First-principles data

[r2SCAN meta-GGA] Sr8Pd23PtO32 (No. 119): density = 8.01 g/cm³, energy above competing phases = 0 meV/atom, cohesive energy = 4.51 eV/atom
[r2SCAN+rVV10] YCuTe2 (No. 12): volume = 27 Å³/atom
[r2SCAN meta-GGA] Zr3Fe2Si3 (Cmcm) (remark: the magnetic order is undecided): magnetic moment = 0.0 μB/atom
[an optimally tuned hybrid (PBE-based)] Ag2InAlSe4 (I-4): tuned share of exact exchange at short range = 33.5 %, spread of the Wannier function that it's tuned on = 2.41 Å²
[r2SCAN meta-GGA] (211) Y3Tl surface (No. 221): surface energy = 1.1 J/m2
[r2SCAN meta-GGA] GaAl8 (No. 139): volume = 16 Å³/atom
[the study of adsorption in HSE06 (starting from r2SCAN's structures)] Bi2Ge2Se5 (P-3m1), (0001) surface: adsorption energy of CO by HSE06 = 0.03 eV
[r2SCAN meta-GGA] SrMg2As2 (No. 164): energy of the cheapest swap of two unlike atoms = 2.73 eV
[r2SCAN+rVV10] CaMgBi (I4/mmm): bulk modulus = 43 GPa
[r2SCAN meta-GGA] KCdZn2(BO3)2F (No. 163): formation energy = -2.2 eV/atom
[DFT (PBEsol)] Zr5NiSn3 (No. 193): bulk modulus = 121 GPa
[r2SCAN+rVV10] SrZnO2 (Pnma): magnetic moment = 0.0 μB/atom
[r2SCAN meta-GGA] nickel orthotellurate (No. 146), neutral missing O atom, O-rich: formation energy = 2.9 eV
[r2SCAN+D4] Li2TeCl6 (No. 162): density = 2.78 g/cm³, energy above competing phases = 10 meV/atom
[r2SCAN meta-GGA] Zr2S (No. 58): calculated band gap = 0.0 eV
[r2SCAN with spin-orbit coupling] chalcopyrite silver gallium diselenide, temperature: 300, doping: 20: peak power factor with electrons at 300 K for 10 fs = 1.2 μW/(cm K²), peak power factor with electrons at 300 K for 10 fs along the best axis = 1.3 μW/(cm K²), conductivity mass with 10²⁰ holes per cm³ at 300 K = 0.75 mₑ, peak power factor with holes at 300 K for 10 fs = 8.3 μW/(cm K²), peak power factor with holes at 300 K for 10 fs along the best axis = 9.7 μW/(cm K²)
[r2SCANh] half-Heusler MgNiSb: calculated band gap = 0.0 eV
[DD-r2SCANH with spin-orbit coupling] Cu2BeSiSe4 (I-4): calculated band gap = 2.4 eV
[r2SCAN meta-GGA] Y5W2O12 (C2/m): density = 6.64 g/cm³, energy above competing phases = 15 meV/atom, cohesive energy = 7.09 eV/atom
[the study of doping limits (r2SCAN, against HSE06's band edges)] MgCd2ZnSe4 (No. 82): n-type doping limit below the conduction-band bottom = -0.56 eV, p-type doping limit above the valence-band top = 0.02 eV
[r2SCAN meta-GGA] CsCl-type MgRh: shear modulus = 66 GPa, Young's modulus = 170 GPa
[G0W0@r2SCAN (with r2SCAN's spin-orbit coupling added)] MgHg2Te3 (No. 9): calculated least direct gap by G0W0 with spin-orbit coupling = 0.97 eV, calculated excess of the least direct gap over the band gap by G0W0 with spin-orbit coupling = 0.00 eV
[r2SCAN meta-GGA] (011) Li4Ho3Sn4 surface (No. 71) (remark: on (011), C next to Ho and Li, H to Ho and Sn): energy of CH4's fragments side by side in r2SCAN = 0.37 eV
[r2SCAN meta-GGA] (001) MgHgZn2S4 surface (No. 121): surface energy = 0.7 J/m2